Relaxed structures from a DFT study of Ti on Al's site at the perfect basal screw dislocation in AlN (P63mc)

They can include metastable forms and reference structures, such as a clean host or a free molecule. Learned potentials proposed many of the starting structures, and made any amorphous part.

The defect in the dipole's cell (Al287N288Ti, charge +1), relaxed in r2SCAN:
576
Lattice="16.2484 -14.9327 1.5532 16.1962 14.9327 -1.5536 0 0 12.4276" pbc="T T T"
N 22.727 7.174 -0.664
Al 10.137 7.754 -0.591
Al 20.933 7.774 -0.486
N 20.939 9.667 -0.462
N 20.937 4.692 -0.387
Al 11.946 5.278 -0.385
N 11.933 7.174 -0.435
N 17.332 7.177 -0.372
Al 15.536 7.764 -0.361
N 15.539 9.659 -0.36
Al 11.942 10.232 -0.444
Al 17.332 10.253 -0.358
N 15.543 4.685 -0.283
Al 17.331 5.283 -0.298
N 17.328 12.149 -0.288
Al 15.537 12.735 -0.26
N 11.928 2.19 -0.164
Al 20.911 2.797 -0.243
N 17.32 2.191 -0.128
Al 15.529 2.788 -0.135
N 15.557 -0.3 0.117
Al 17.336 0.295 0.094
N 20.957 -0.314 0.179
Al 11.957 0.289 0.158
N 3.773 2.203 0.184
Al 29.064 2.789 0.183
N 17.347 -2.788 0.291
Al 15.553 -2.199 0.266
Al 22.725 0.291 0.308
N 25.404 2.171 0.323
N 11.96 -2.798 0.357
Al 20.955 -2.217 0.392
N 10.198 -0.307 0.35
Al 10.175 -2.191 0.501
Al 7.442 2.791 0.519
N 10.16 -5.27 0.622
Al 22.757 -4.691 0.64
N 22.746 -2.788 0.619
N 7.44 4.687 0.584
Al 25.447 5.273 0.6
N 26.392 -5.281 0.944
Al 6.535 -4.667 0.927
N 23.657 4.67 0.95
N 9.216 7.169 0.946
Al 23.643 7.77 0.865
N 6.523 -2.771 0.958
Al 23.669 2.78 0.999
Al 9.226 5.269 0.956
Al 26.411 -2.213 1.072
N 20.027 7.18 1.082
Al 12.842 7.759 1.126
N 12.845 9.652 1.116
Al 20.028 10.256 1.11
N 28.193 -2.807 1.206
Al 4.732 -2.196 1.171
N 26.436 -0.324 1.231
N 9.178 2.189 1.236
N 12.85 4.685 1.195
Al 20.023 5.289 1.169
N 14.637 7.173 1.193
Al 18.231 7.77 1.173
N 18.234 9.663 1.186
Al 14.638 10.245 1.195
Al 6.48 0.327 1.304
N 18.235 4.69 1.261
Al 14.641 5.277 1.255
N 14.637 12.14 1.277
Al 18.229 12.74 1.274
N 4.719 -0.299 1.373
N 31.782 -0.299 1.441
Al 28.194 0.282 1.409
N 14.628 2.192 1.435
N 20.003 2.19 1.351
Al 12.839 2.79 1.375
Al 18.217 2.793 1.401
Al 1.123 0.3 1.462
N 14.651 -12.741 1.671
Al 18.241 -12.135 1.699
N 12.872 -0.304 1.727
N 18.251 -0.301 1.67
Al 14.649 0.292 1.652
Al 20.028 0.301 1.683
N 28.148 2.184 1.721
N 18.254 -10.236 1.841
N 14.656 -2.791 1.835
Al 18.249 -2.202 1.836
Al 4.681 2.808 1.78
N 12.868 -10.25 1.915
Al 14.662 -9.654 1.852
Al 20.045 -9.642 1.93
N 14.653 -7.759 1.916
Al 18.25 -7.167 1.932
N 18.254 -5.27 1.922
Al 14.654 -4.686 1.916
N 20.042 -2.789 1.942
Al 12.863 -2.199 1.882
Al 9.221 0.275 1.896
N 6.436 2.18 1.939
Al 26.377 2.792 1.889
N 20.046 -7.748 2.02
Al 12.859 -7.169 1.986
N 12.862 -5.278 1.998
Al 20.048 -4.689 2
N 23.732 -0.312 1.974
N 9.236 -2.776 2.099
N 26.372 4.677 2.107
Al 6.505 5.27 2.127
N 9.238 -7.764 2.166
Al 23.671 -7.176 2.242
N 23.679 -5.271 2.214
Al 9.247 -4.674 2.191
Al 23.684 -2.21 2.183
N 22.729 7.167 2.441
N 7.453 -5.264 2.455
Al 25.476 -4.693 2.48
Al 7.454 -2.185 2.5
Al 22.727 5.271 2.52
Al 10.136 7.756 2.515
N 25.464 -2.79 2.576
N 10.158 4.683 2.556
Al 20.934 7.769 2.619
N 20.939 9.665 2.645
N 3.823 -2.783 2.724
N 7.502 -0.291 2.71
N 22.658 2.164 2.69
N 20.932 4.699 2.722
Al 11.945 5.279 2.722
N 11.932 7.175 2.672
N 17.331 7.177 2.734
Al 15.536 7.765 2.745
N 15.538 9.659 2.747
Al 11.939 10.234 2.662
Al 17.331 10.253 2.749
Al 29.096 -2.206 2.788
Al 25.455 0.263 2.78
Al 10.153 2.796 2.778
N 15.541 4.685 2.824
Al 17.33 5.283 2.807
N 17.327 12.149 2.819
Al 15.535 12.736 2.847
N 29.1 -0.309 2.945
N 11.928 2.19 2.943
Al 20.903 2.805 2.864
N 2.026 -0.295 2.99
Al 3.807 0.312 2.976
Al 30.879 0.292 3.012
N 17.319 2.193 2.978
Al 15.528 2.789 2.971
N 17.342 -12.734 3.229
Al 15.555 -12.143 3.242
N 15.556 -0.3 3.223
Al 17.337 0.296 3.195
N 20.945 -0.309 3.286
Al 11.957 0.289 3.264
N 3.773 2.203 3.291
Al 29.062 2.789 3.288
N 15.56 -10.246 3.39
Al 17.352 -9.649 3.402
N 17.348 -2.787 3.397
Al 15.554 -2.198 3.372
Al 22.701 0.318 3.36
N 25.399 2.175 3.429
N 20.955 -10.226 3.483
Al 11.966 -9.652 3.496
N 11.95 -7.758 3.547
N 17.349 -7.754 3.477
Al 15.554 -7.168 3.47
N 15.556 -5.274 3.47
Al 17.349 -4.684 3.466
N 11.96 -2.799 3.463
Al 20.953 -2.21 3.495
N 10.199 -0.307 3.457
Al 20.957 -7.17 3.59
N 20.963 -5.269 3.57
Al 11.957 -4.69 3.559
Al 10.175 -2.191 3.608
Al 7.442 2.791 3.626
Al 10.156 -7.167 3.704
N 10.16 -5.272 3.728
Al 22.757 -4.683 3.742
N 22.745 -2.779 3.721
N 7.44 4.688 3.691
Al 25.448 5.277 3.706
N 22.752 -7.761 3.769
N 26.389 -5.277 4.049
Al 6.535 -4.668 4.033
Al 23.643 7.769 3.97
N 6.523 -2.771 4.065
Al 23.668 2.794 4.101
N 23.66 4.682 4.062
Al 9.226 5.27 4.063
N 9.216 7.172 4.052
Al 26.404 -2.207 4.172
N 20.025 7.184 4.189
Al 12.841 7.761 4.232
N 12.843 9.654 4.223
Al 20.028 10.255 4.216
N 28.187 -2.804 4.312
Al 4.732 -2.196 4.277
N 26.424 -0.318 4.325
N 9.178 2.189 4.343
N 12.85 4.686 4.302
Al 20.02 5.294 4.274
N 14.636 7.174 4.3
Al 18.23 7.771 4.279
N 18.233 9.664 4.293
Al 14.637 10.246 4.301
Al 6.481 0.327 4.411
N 18.233 4.693 4.368
Al 14.641 5.278 4.362
N 14.633 12.142 4.384
Al 18.229 12.74 4.38
N 4.72 -0.299 4.48
N 31.779 -0.299 4.548
Al 28.185 0.283 4.509
N 14.628 2.193 4.542
N 19.995 2.196 4.462
Al 12.839 2.791 4.482
Al 18.211 2.797 4.507
Al 1.121 0.3 4.57
N 14.65 -12.74 4.778
Al 18.241 -12.135 4.806
N 12.872 -0.303 4.833
N 18.243 -0.301 4.776
Al 14.648 0.293 4.758
Al 20.015 0.307 4.777
N 28.145 2.185 4.827
N 18.254 -10.236 4.949
N 14.656 -2.791 4.941
Al 18.247 -2.201 4.942
Al 4.682 2.809 4.887
N 12.868 -10.25 5.022
Al 14.662 -9.654 4.959
Al 20.046 -9.641 5.037
N 14.653 -7.759 5.022
Al 18.25 -7.166 5.039
N 18.254 -5.269 5.029
Al 14.654 -4.686 5.022
N 20.042 -2.788 5.048
Al 12.864 -2.199 4.989
Al 9.221 0.275 5.003
N 6.436 2.18 5.046
Al 26.374 2.796 4.989
N 20.046 -7.746 5.127
Al 12.859 -7.169 5.093
N 12.862 -5.278 5.105
Al 20.048 -4.687 5.104
N 23.727 -0.303 5.08
N 9.237 -2.777 5.206
N 26.373 4.679 5.214
Al 6.505 5.271 5.234
N 9.239 -7.761 5.273
Al 23.67 -7.173 5.347
N 23.677 -5.266 5.32
Al 9.247 -4.675 5.297
Al 23.68 -2.201 5.284
N 22.728 7.174 5.548
N 7.453 -5.265 5.561
Al 25.474 -4.688 5.585
Al 7.455 -2.185 5.607
Al 22.725 5.282 5.624
Al 10.135 7.758 5.62
N 25.46 -2.784 5.681
N 10.157 4.684 5.663
Al 20.933 7.772 5.726
N 3.823 -2.783 5.83
N 7.502 -0.291 5.817
N 22.647 2.179 5.805
N 20.931 4.707 5.829
Al 11.945 5.28 5.829
N 11.931 7.176 5.778
N 17.331 7.179 5.842
N 20.939 9.667 5.752
Al 11.938 10.237 5.769
Al 29.091 -2.205 5.893
Al 25.449 0.271 5.869
Al 10.152 2.797 5.884
N 15.541 4.686 5.931
Al 17.329 5.285 5.914
Al 15.535 7.766 5.852
N 15.538 9.66 5.853
Al 17.331 10.254 5.855
N 17.327 12.149 5.926
N 11.929 2.19 6.05
Al 20.892 2.818 5.969
Al 15.535 12.736 5.952
N 2.026 -0.295 6.096
N 29.089 -0.308 6.05
Al 3.807 0.312 6.082
Al 30.873 0.292 6.119
N 17.317 2.194 6.086
Al 15.526 2.79 6.078
N 17.341 -12.734 6.336
Al 15.553 -12.143 6.349
N 15.554 -0.3 6.33
Al 17.332 0.297 6.3
N 20.931 -0.307 6.387
Al 11.957 0.289 6.371
Al 22.662 0.35 6.416
N 3.773 2.203 6.398
Al 29.059 2.789 6.394
N 15.56 -10.246 6.498
Al 17.352 -9.649 6.509
N 17.348 -2.786 6.504
Al 15.552 -2.198 6.478
N 25.392 2.18 6.534
N 20.956 -10.225 6.59
Al 11.967 -9.651 6.602
N 17.349 -7.753 6.584
Al 15.553 -7.168 6.576
N 15.556 -5.273 6.577
Al 17.348 -4.684 6.572
N 11.961 -2.798 6.57
Al 20.95 -2.209 6.599
N 10.199 -0.307 6.564
N 11.95 -7.758 6.654
Al 20.957 -7.169 6.696
N 20.963 -5.266 6.676
Al 11.957 -4.689 6.665
Al 10.175 -2.191 6.715
Al 7.442 2.792 6.733
Al 10.157 -7.164 6.81
N 10.16 -5.27 6.835
Al 22.756 -4.682 6.846
N 22.746 -2.77 6.831
N 7.439 4.689 6.798
Al 25.45 5.283 6.811
N 22.752 -7.758 6.876
Al 6.535 -4.668 7.14
Al 23.643 7.772 7.077
N 26.387 -5.273 7.155
N 6.523 -2.771 7.171
Al 23.673 2.815 7.195
N 23.66 4.694 7.166
Al 9.226 5.271 7.169
N 9.215 7.173 7.158
Al 26.397 -2.206 7.277
N 20.025 7.186 7.298
Al 12.841 7.761 7.338
N 12.844 9.655 7.328
Al 20.027 10.256 7.323
N 28.182 -2.8 7.42
Al 4.732 -2.196 7.384
N 26.398 -0.312 7.437
N 9.178 2.189 7.449
N 12.85 4.686 7.409
Al 20.02 5.299 7.382
N 14.636 7.174 7.407
Al 18.229 7.773 7.387
N 18.233 9.665 7.4
Al 14.638 10.246 7.408
Al 6.481 0.328 7.517
N 18.234 4.694 7.476
Al 14.641 5.279 7.469
N 14.635 12.142 7.49
Al 18.228 12.74 7.487
N 4.72 -0.299 7.587
Al 28.179 0.282 7.615
N 14.628 2.193 7.65
N 19.996 2.198 7.571
Al 12.839 2.791 7.589
Al 18.207 2.799 7.615
N 31.779 -0.298 7.652
Al 1.121 0.3 7.675
N 14.647 -12.741 7.885
Al 18.241 -12.135 7.913
N 12.872 -0.303 7.941
N 18.242 -0.3 7.883
Al 14.648 0.293 7.866
Al 20.005 0.315 7.87
N 28.139 2.183 7.934
N 14.656 -2.79 8.049
Al 18.244 -2.202 8.049
Al 4.682 2.809 7.993
N 12.867 -10.25 8.13
N 18.254 -10.235 8.055
Al 14.661 -9.654 8.066
Al 20.046 -9.641 8.143
N 14.652 -7.759 8.129
Al 18.249 -7.166 8.145
N 18.252 -5.269 8.135
Al 14.654 -4.686 8.129
Al 12.863 -2.198 8.096
Al 9.221 0.275 8.11
Al 26.372 2.799 8.093
N 20.046 -7.745 8.233
Al 12.859 -7.168 8.2
N 12.862 -5.277 8.212
Al 20.046 -4.691 8.209
N 20.041 -2.788 8.153
N 23.693 -0.302 8.234
N 6.436 2.181 8.153
N 9.237 -2.776 8.313
N 26.37 4.678 8.321
Al 6.504 5.272 8.34
N 9.24 -7.757 8.38
N 23.676 -5.261 8.427
Al 9.247 -4.673 8.404
Al 23.673 -2.238 8.404
Al 23.67 -7.172 8.453
N 7.453 -5.262 8.668
Al 25.476 -4.691 8.694
Al 7.454 -2.184 8.713
Al 22.726 5.286 8.73
N 22.727 7.176 8.656
Al 10.136 7.756 8.727
N 25.457 -2.779 8.791
N 10.158 4.685 8.769
Al 20.933 7.775 8.834
N 3.823 -2.782 8.937
N 7.502 -0.291 8.924
N 22.667 2.191 8.904
N 20.934 4.703 8.936
Al 11.945 5.279 8.936
N 11.933 7.176 8.885
N 17.332 7.178 8.949
N 20.939 9.669 8.859
Al 11.942 10.234 8.876
Al 29.094 -2.205 8.999
Al 25.503 0.278 9.021
Al 10.152 2.797 8.991
N 15.542 4.686 9.038
Al 17.331 5.285 9.023
Al 15.536 7.765 8.959
N 15.538 9.66 8.96
Al 17.331 10.254 8.962
N 17.327 12.15 9.033
Al 20.886 2.819 9.079
Al 15.536 12.736 9.06
N 2.026 -0.294 9.202
N 29.093 -0.307 9.152
Al 3.807 0.312 9.189
Al 30.876 0.292 9.223
N 11.928 2.191 9.157
N 17.319 2.194 9.195
Al 15.527 2.79 9.186
N 17.34 -12.734 9.442
N 15.556 -0.3 9.438
Al 17.335 0.297 9.411
Al 15.553 -12.143 9.455
N 20.933 -0.315 9.485
Al 11.957 0.289 9.478
N 3.773 2.203 9.504
Al 29.06 2.789 9.5
N 15.559 -10.246 9.604
Al 17.352 -9.649 9.616
N 17.348 -2.787 9.611
Al 15.552 -2.198 9.586
N 25.392 2.173 9.646
N 20.955 -10.224 9.697
Al 11.967 -9.651 9.709
N 17.348 -7.753 9.691
Al 15.553 -7.168 9.683
N 15.556 -5.273 9.684
Al 17.348 -4.685 9.68
N 11.961 -2.798 9.677
Al 20.944 -2.243 9.71
N 10.199 -0.307 9.671
Ti 22.727 0.344 9.678
N 11.949 -7.758 9.761
Al 20.956 -7.169 9.804
N 20.961 -5.265 9.784
Al 11.958 -4.688 9.773
Al 10.175 -2.191 9.822
Al 7.442 2.791 9.839
Al 10.157 -7.162 9.918
N 10.16 -5.268 9.942
N 22.741 -2.776 9.946
N 7.44 4.689 9.904
Al 25.454 5.286 9.919
N 22.752 -7.757 9.982
Al 22.756 -4.692 9.961
Al 6.535 -4.667 10.247
Al 23.643 7.772 10.186
N 26.39 -5.276 10.259
N 6.523 -2.77 10.279
Al 23.687 2.833 10.339
N 23.66 4.698 10.274
Al 9.226 5.27 10.276
N 9.217 7.172 10.265
Al 26.41 -2.21 10.393
N 20.027 7.184 10.405
Al 12.842 7.759 10.446
N 12.845 9.652 10.436
Al 20.027 10.257 10.431
N 28.191 -2.804 10.526
Al 4.732 -2.195 10.491
N 12.851 4.685 10.516
Al 20.023 5.296 10.493
N 14.637 7.173 10.514
Al 18.23 7.772 10.494
N 18.234 9.665 10.507
Al 14.639 10.245 10.516
N 26.437 -0.318 10.554
Al 6.48 0.328 10.624
N 9.178 2.189 10.556
N 18.237 4.69 10.583
Al 14.641 5.278 10.577
N 14.638 12.14 10.597
Al 18.229 12.74 10.594
N 4.72 -0.299 10.694
Al 28.2 0.283 10.73
N 20.002 2.184 10.674
Al 12.839 2.791 10.696
Al 18.213 2.795 10.724
N 31.779 -0.298 10.759
Al 1.121 0.3 10.782
N 14.628 2.192 10.757
N 14.648 -12.741 10.991
Al 18.24 -12.135 11.019
N 12.872 -0.303 11.048
N 18.247 -0.304 10.992
Al 14.649 0.293 10.973
Al 20.012 0.302 11.025
N 28.149 2.183 11.041
Al 4.681 2.808 11.1
N 12.867 -10.25 11.235
N 18.254 -10.236 11.162
Al 14.661 -9.654 11.173
N 14.652 -7.759 11.236
N 18.252 -5.269 11.243
Al 14.654 -4.686 11.237
N 14.656 -2.791 11.156
Al 12.863 -2.199 11.203
Al 18.243 -2.205 11.158
Al 9.221 0.275 11.217
Al 26.382 2.791 11.214
Al 20.045 -9.642 11.25
N 20.045 -7.746 11.34
Al 12.859 -7.169 11.307
Al 18.248 -7.167 11.253
N 12.861 -5.278 11.319
Al 20.046 -4.692 11.323
N 20.04 -2.789 11.264
N 23.775 -0.344 11.349
N 6.436 2.18 11.26
N 9.237 -2.776 11.42
N 26.371 4.675 11.426
Al 6.505 5.27 11.448
N 9.24 -7.757 11.487
N 23.68 -5.268 11.535
Al 9.247 -4.674 11.512
Al 23.698 -2.238 11.52
Al 23.671 -7.176 11.562
N 7.453 -5.263 11.776
Al 25.482 -4.7 11.803
Al 7.454 -2.184 11.821
Al 22.725 5.283 11.846
N 25.476 -2.8 11.899
N 10.158 4.684 11.876
N 3.823 -2.782 12.045
N 7.501 -0.291 12.031
N 22.671 2.134 11.988
Al 29.097 -2.207 12.109
Al 25.48 0.26 12.128
Al 10.152 2.797 12.098
N 2.026 -0.294 12.31
N 29.102 -0.309 12.266
Al 3.807 0.312 12.296
Al 30.881 0.292 12.333
N 17.341 -12.734 12.548
Al 15.554 -12.143 12.562
N 15.559 -10.246 12.711
Al 17.352 -9.65 12.723
N 20.955 -10.225 12.804
Al 11.967 -9.652 12.817
N 17.348 -7.754 12.798
Al 15.553 -7.169 12.79
N 15.556 -5.274 12.791
Al 17.348 -4.685 12.788
N 11.949 -7.759 12.868
Al 20.957 -7.171 12.912
N 20.962 -5.27 12.891
Al 11.957 -4.689 12.88
Al 10.156 -7.165 13.026
N 22.752 -7.761 13.089
